With DFT (PBEsol), we obtain for the (001) CrB-type yttrium monosilicide surface (11.4 Å film) a work function of 3.25 eV.